Computed values

At the HSE06 level, CuBiZrS4 (No. 74) (P = 2 GPa) shows a mean atomic volume of 22 Å³/atom. At the HSE06+D3 level, ZnAsS3 (No. 12) (+0.5% equibiaxial strain in (001)) shows a lattice parameter along the a axis of 6.103 Å, a unit-cell edge length b of 10.58 Å, a cell parameter along the c axis of 6.904 Å, a ρ of 3.697 g/cc, a mean nearest-neighbour (NN) spacing of 2.234 Å and a shortest bond length from Zn to its first coordination sphere of 2.566 Å. According to r2SCAN, Li2PbSe3 (No. 44) has an electron effective mass m* of 0.33 m0. According to vdW-DF-C09, K3SbTe4 (No. 217) has a formation energy per atom of -0.7 eV per atom. According to MS2, TiCo2In (Fm-3m) has a magnetization M of 0.3 μB per atom. According to PBEsol, ZrBiSe (No. 12) has a frequency of the highest optical mode at Γ in the computed cell of 222.6 cm-1. At the optB88-vdW level, LiGaSSe (No. 160) (remark: doubtful: it includes the strain energy of another functional's geometry) shows a formation energy per atom of -0.7 eV per atom. According to r2SCAN+SOC, HfFe5 (No. 216) has an electronic density of states near the Fermi level (within about 0.2 eV) of 0.379 states/eV per atom, a maximum site-projected spin moment of 3.054 μB and a largest magnitude of the atomic orbital moment μ_L of 0.045 μB. According to HSE06, Sr2Nb2Se7 (No. 36) has a calculated bandgap energy of 0.3 eV. According to PBEsol, La2PtAu (R3m) has an electron-phonon resistivity at 300 K of 33 μΩ·cm. According to r2SCAN, Al3B2Sb5 (No. 160) has a formation energy per atom of 0.2 eV per atom. According to r2SCAN, PdNiGe (No. 129) (uniaxially strained by +1% along [001], zero transverse strain) has a phonon contribution to the basal-plane electrical resistivity at 300 K of 12.22 μΩ·cm, a c-axis ρ_e-ph at 300 K of 12.82 μΩ·cm, a λ_e-ph of 0.127 and an electron mean free path λ (300 K) of 24.72 nm. At the PBEsol level, barium monoferrite (BaFe2S4) shows a softest optical mode frequency at q = 0 (negative if unstable) of 48.28 cm-1. According to r2SCAN, NiPdZn5 (No. 123) has a mean atomic volume of 14 Å³/atom. According to r2SCAN, HfZr2MoN4 (No. 139) has an electronic density of states near the Fermi level (within about 0.2 eV) of 0.515 states/eV per atom. At the DD-r2SCANH level, PNO (No. 24) (-1% equibiaxial strain in (010)) shows a calculated bandgap energy of 8.3 eV.